Calculated properties

1. bixbyite Gd2O3: r²SCAN angle from collinear of the spiral's nearest spins that turn 90 °